DFT results

Ni9Fe2As in P4/mmm, #123, bismuth replacing arsenic (Bi_{As}), 1 in 4 by PBEsol => density of states within about 0.4 eV of the Fermi level 0.871 states/eV per atom, spin polarisation near the Fermi level -45.73 %, net spin moment of the cell 40.93 μB, largest spin moment on one atom 2.933 μB
Tl3Na2Br5, (100) film, about 13 Å thick (on the ordered crystal's own axes), with Ag for the outermost Tl by HSE06 => electron affinity 3.5 eV
Al6GaScN8 in Pm, #6, neutral vacancy on the aluminum sublattice (V_{Al}) (site 5 of 6), 32-atom cell by r2SCAN => computed widest gap near the Fermi level 2.142 eV, computed gap between filled and empty levels 0.575 eV
Sc5GeTe5 in C2/m by PBEsol => density of states within about 0.4 eV of the Fermi level 0.294 states/eV per atom, shear modulus (Hill average) 38.23 GPa, Young's modulus (Hill average) 94.14 GPa, Poisson's ratio (Hill average) 0.231, longitudinal speed of sound in a polycrystal 4.433 km/s, transverse speed of sound in a polycrystal 2.621 km/s
V2CGe in R3m, (11-20) surface, 4.4 Å film by HSE12s => computed band gap 0.0 eV; vs experimental value: bulk V2CGe (MAX phase, P63/mmc): band gap 0 eV (a metal, no gap)
(1 0 0)-oriented Fr4OCl2 surface in I4/mmm, #139, 14.5 Å film by HISS => computed band gap 1.8 eV
In2TeSe, neutral vacancy on the indium sublattice (V_{In}) (next to 1 In and 3 Te) in a sheet, 36-atom cell, from the pure elements by TM (remark: doubtful: it includes the strain energy of another functional's geometry) => defect formation energy 2.1 eV
GaCu2NiSc4 in R-3m, #166 by BEEF-vdW => density of states within about 0.4 eV of the Fermi level 0.764 states/eV per atom